Simulation summary

| Crystal | System | Method | Remark | Result |
|---|---|---|---|---|
| amorphous In-Ga oxide (In:Ga = 1:1) | O atom (of those within 4 Å) whose 1s level changes most at an O vacancy (charge +2) | LAK ΔSCF on r²SCAN geometries | not checked against measurements; a learned potential made the glass; without the cell's charged background, about 0.2 eV higher per unit of positive charge; some sites aren't minima in HSE06; some sites include a lasting rearrangement of the glass | ΔBE(O 1s) vs. the defect-free film's O mean, avg. of the 9 sites bonded to 3 In + 1 Ga 0.40 eV; mean O 1s core-level binding-energy shift over the 3 sites bonded to 4 In (relative to the O mean in the defect-free film) 0.18 eV; ΔBE(O 1s) vs. the defect-free film's O mean, avg. of the 9 sites bonded to 1 In + 2 Ga 0.33 eV |
| a-Al2O3/a-InGa3Zn2O8 stack | O atom (bonded to 3 Al at 1.76 to 2.09 Å; 2.2 Å from the defect's centre; 3.4 Å into the amorphous Al2O3 from the interface) at an O vacancy (charge 0; 1.2 Å into the amorphous Al2O3 from the interface) in a stack | r²SCAN ΔSCF on HSE06 geometries | atoms' shifts narrowly missed their lab check; one small model of the interface; includes a wider rearrangement of the stack; atoms move off their sites | O 1s BE shift vs. the same atom without the defect 0.49 eV |
| bare RuAl(110) | O atom (bonded to C; O-C 1.15 Å; one of 2 alike) of intact adsorbed dicobalt hexacarbonyl tert-butylacetylene, coverage 1.00 per nm² | RPBE ΔSCF on r²SCAN+rVV10 geometries | not checked against measurements; partly dissociated, with a bond stretched by over 18%; at best metastable, as a reacted form is lower; a charge-transfer final state, so the main line may lie higher | ΔE_B(O 1s) + Φ(adsorbate-free surface), relative to gaseous Co2(CO)6(HC≡CtBu), O bonded to C -2.58 eV |
| amorphous In-Ga-Zn oxide (In:Ga:Zn = 4:1:1) | O atom (neighbours Zn at 1.94 Å (which has 3 O), In at 2.14 Å (6 O), In at 2.14 Å (6 O); 2.99 Å from the defect) at an O vacancy with one H 2.9 Å away (charge -1; as H on metal; the missing O was bonded to 3 In and 1 Zn; the metals nearest to the vacant site are In at 1.9 Å, In at 2.1 Å, Zn at 2.2 Å, In at 2.2 Å and In at 3.6 Å) | r²SCAN ΔSCF | not checked against measurements; a learned potential made the glass; it may ionize in a larger cell; metals trap two of the electrons, and in HSE06 such forms are almost never as stable as charge +1; without the cell's charged background, about 0.2 eV higher per unit of positive charge | O 1s core-level binding energy shift relative to the O average in the defect-free film -0.73 eV |
| amorphous InGaZnO4 (cooled at 3 K/ps) | random atom, defect-free | r²SCAN ΔSCF | not checked against measurements; a learned potential made the glass | mean O 1s core-level binding-energy shift over 64 sites (relative to the O mean in the defect-free film) 0.01 eV; XPS binding-energy shift of O 1s from the oxygen average in the defect-free film (lowest value among 64 sites) -0.83 eV; shift in O 1s core-electron binding energy (ΔCEBE) from the O average of the film without defects, maximum of 64 sites 0.97 eV; site-to-site variation (1σ) in the O 1s core-level shift across 64 sites 0.42 eV; ΔBE(O 1s) vs. the defect-free film's O mean, avg. of the 8 sites bonded to 2 Ga + 1 Zn 0.26 eV |
| o-phase Hf0.5Zr0.5O2(100) on an amorphous SiO2 layer | O atom (bonded to 2 Hf at 2.12 to 2.20 Å and 2 Zr at 2.15 to 2.21 Å; 2.4 Å from the defect's centre; 5.2 Å into the orthorhombic Hf0.5Zr0.5O2 from the interface) at an O vacancy (charge -2; 5.9 Å into the orthorhombic Hf0.5Zr0.5O2 from the interface) in a stack | r²SCAN ΔSCF on HSE06 geometries | atoms' shifts narrowly missed their lab check; one small model of the interface; the alloy is an ordered stand-in | O 1s BE shift vs. the same atom without the defect -0.24 eV |
| clean monoclinic ZrO2(-111) surface | O atom (bonded to C, and to Zr of the surface; O-C 1.27 Å, O-surface Zr 2.22 Å) of intact adsorbed dicobalt hexacarbonyl tert-butylacetylene, adsorbed at a surface density of 0.75 × 10¹⁴ per cm² | PBEsol ΔSCF on r²SCAN+rVV10 geometries | not checked against measurements; at best metastable, as a reacted form is lower | core-level O 1s binding-energy shift (relative to O bonded to C in gaseous CCTBA) -3.24 eV |
| amorphous In-Zn-O with In:Zn = 2:1 | O atom (neighbours In at 2.04 Å (which has 5 O), In at 2.16 Å (5 O), In at 2.17 Å (5 O)), defect-free, melt-quenched sample 7 | HSE06 ΔSCF on r²SCAN geometries | not checked against measurements; a learned potential made the glass | O 1s core-level binding energy shift relative to the O average in the defect-free film -0.10 eV |